Simulation summary

| Formula | Case | Method | Remark | Total electron-impact ionization cross section at 10 eV [Å²] | Total electron-impact ionization cross section at 12 eV [Å²] | Total electron-impact ionization cross section at 15 eV [Å²] | Total electron-impact ionization cross section at 20 eV [Å²] | Total electron-impact ionization cross section at 30 eV [Å²] | Total electron-impact ionization cross section at 50 eV [Å²] |
|---|---|---|---|---|---|---|---|---|---|
| gaseous CoI(CO)3 | name: tricarbonyliodocobalt | binary-encounter-Bethe (BEB) theory on Hartree-Fock orbitals with an ωB97M-V threshold | not checked against measurements; its ionization threshold is unsure; Hartree-Fock's electronic state may differ from DFT's; a ground state's spin is unsure | 0.415 | 1.66 | 3.39 | 5.80 | 10.1 | 13.8 |